First-principles data

| formula | system | functional | remark | energetically most favourable coverage on a per-molecule basis, of 2 and 4 [molecules/nm²] |
|---|---|---|---|---|
| β-Si3N4(0001) substrate with 6.0 OH sites/nm² and 6.0 NH sites/nm² | ordered monolayer of the silanetriol C12H12O3Si (O-H* + R-Si(OH)3 → O-Si(OH)2R* + H2O, R = biphenyl-4-yl) | BEEF-vdW on rev-vdW-DF2 geometries | this kind of calculation missed its lab check; the silanes aren't cross-linked | 2.00 |